Computed values

[PBE] Tl2FBr in Amm2, at 8 GPa: theoretical energy gap = 1.50 eV